DFT-r2SCAN gives MgTi3O6 (No. 146) a modulus of rigidity of 79 GPa and an E-modulus of 209 GPa.

DFT-r2SCAN predicts that MnFe7Co3Al (No. 25) has a modulus of rigidity of 93 GPa and an E-modulus of 236 GPa.

r2SCAN+U predicts that Ba2CoSbO6 (No. 12) has a net spin moment of 0.0 μB/atom.

DFT-r2SCAN predicts that the 4H-GaSb (11-20) surface has an ionization potential (IP) of 4.9 eV. Experimentally, GaSb (F-43m) has an ionisation energy of 4.71 eV (photothreshold).

G0W0 from r2SCAN, before the exciton gives Ba9Ni4Sn5O27 (No. 166) a computed Eg (G0W0, no excitonic correction) of 3.44 eV.

DFT-HSE06 gives Ga2SbAsSe2 (No. 156) a computed Eg (direct) of 1.58 eV and a computed band gap including spin-orbit coupling of 1.48 eV.

RPBE predicts that the (100) surface of Nd2Rh2Al (C2/c) (remark: on (100), next to Al, Nd and Rh) has a dissociative adsorption barrier of gas-phase N2 (RPBE) of 0.12 eV and a dissociation barrier of adsorbed N2 (RPBE) of 0.48 eV.

DFT-PBEsol predicts that LuCuSeS (No. 156) has a computed VBM–CBM gap of 1.1 eV.

r2SCAN+rVV10 predicts that La2Bi4O9 (No. 5) has a net spin moment of 0.0 μB/atom.

DFT-r2SCAN predicts that the Ba7Cl2F12 (11-20) surface (No. 174) has a surface energy per unit area of 0.6 J m-2.

r2SCAN+D4 predicts that Lu2Te3 (No. 12) has a compression modulus of 27 GPa.

DFT-HSE06 predicts that WO3 (No. 62) has an E_f of -2.1 eV per atom. As measured, WO3 (P21/c) has a formation enthalpy of -201.45 kcal/mol (298 K, yellow form).

DFT-HSE06 predicts that Ca2Al2Ge2Te (No. 186) has a computed Eg (direct) of 0.57 eV and a computed band gap including spin-orbit coupling of 0.22 eV.

r2SCAN+rVV10 gives GeTa4Te4 (Pbam) an E_f of -0.4 eV per atom.

r2SCAN+rVV10 gives Y5Ge4Se14 (C2/m) a cell volume per atom of 28 Å³ per atom.

r2SCAN+D4 predicts that GeSi4H2 (No. 63) has a ρ of 2.49 g/cc and an energy above the convex hull of competing phases of 32 meV per atom.

DFT-r2SCAN predicts that HfMn2N (No. 129) has an E_f of -0.9 eV per atom.

r2SCAN+rVV10 predicts that InGeSe (No. 166) has a cell volume per atom of 27 Å³ per atom.

r2SCAN+rVV10 predicts that CsY3In2Se6 (No. 2) has a cell volume per atom of 31 Å³ per atom.

DFT-r2SCAN predicts that the Zr2ZnC (10-10) surface (No. 194) has a vacuum work function of 3.2 eV.

DFT-r2SCAN predicts that V16Si16As15Te (P4mm) has a cell volume per atom of 14 Å³ per atom.

r2SCAN+U predicts that MgFeV2O8 (No. 2) has a ρ of 3.62 g/cc and an energy above the convex hull of competing phases of 84 meV per atom.

DFT-r2SCAN predicts that LaLuO3 (Pnma) has an E_f of -3.8 eV per atom.

DFT-r2SCAN gives TlIn11Hf2(BO3)14 (No. 148) a modulus of rigidity of 61 GPa and an E-modulus of 159 GPa.